DFT results

HfZr2Se6 (P-31m) by rVV10 -> formation energy per atom -1.30 eV/atom